According to DFT-r2SCAN, tetragonal Pt4PaLu (I4mm, no. 107) has a formation enthalpy of -1.2 eV atom⁻¹.